| Compound | Space group | Method | Magnetization M [μB/atom] |
|---|---|---|---|
| CuAgAu2 | P4/mmm | r2SCAN | 0.00 |